Simulation summary

Y6Co2Bi in Immm
functional: r2SCAN
mean Bader charge (Y): 1.08 e
mean Bader charge (Co): -2.22 e
mean Bader charge (Bi): -2.07 e

Li3BaSb2 in C2/m
functional: r2SCAN with spin–orbit coupling
r2SCAN gap with the coupling: 0.21 eV

iron(III) selenate (Fe2(SeO4)3) in R-3
functional: r2SCAN+U
hole mass (in the ab plane): 22 m_e
hole mass (along c): 32 m_e

Rb3Dy2TmS6 in C2/m
functional: r2SCAN+rVV10
nearest neighbours (Tm–S): 2.72 Å
nearest neighbours (Dy–S): 2.75 Å
nearest neighbours (Rb–S): 3.28 Å

Tl3Mn2PaTe6 in C2/m
functional: HSE06
calculated band gap: 1.2 eV

Pd9InBi2 in P4/mmm
functional: r2SCAN
absorption of a small sphere in water (400 to 700 nm): 12 μm²/μm³
absorption of a small sphere in water (700 to 1350 nm): 2.9 μm²/μm³

Co3Ni4Rh2 in C2/m
functional: r2SCAN
net magnetic moment: 1.2 μB per atom

Ba3SrAu3 in P21/m
functional: r2SCAN
nearest neighbours (Ba–Au): 3.19 Å
nearest neighbours (Sr–Au): 3.22 Å

NaTlLaCl5 in C2/c
functional: r2SCAN+rVV10
field gradient Vzz (La): 7.88 ×10²¹ V/m²
field gradient's asymmetry (La): 0.91
quadrupole coupling size (La): 39.3 MHz
highest NQR line (La): 7.66 MHz

Ni2AlO4 in Fd-3m
functional: r2SCAN+U
density: 5.16 g/cm³

Hf8Pd3Zn in P4/mmm
functional: r2SCAN
interband ε2 (3 eV): 17
interband ε2 (5 eV): 11

C10H19NO in P21
functional: r2SCAN+rVV10
distance to the next valence band: 0.00 eV

MgNiIrGa in F-43m
functional: r2SCAN
volume: 13 Å³ per atom

MgPt2Al in Fm-3m
functional: r2SCAN
colour CIELAB (L*): 78
colour CIELAB (a*): 11
colour CIELAB (b*): -2
colour CIELAB (C*): 11

Mn6NiPdN2 in P4/mmm
functional: r2SCAN
colour CIELAB (L*): 75
colour CIELAB (a*): 0.00
colour CIELAB (b*): 3
colour CIELAB (C*): 3

Rb2CrPu3O12 in C2/m
functional: r2SCAN
calculated least direct gap: 0.60 eV
calculated band gap with spin-orbit coupling: 0.51 eV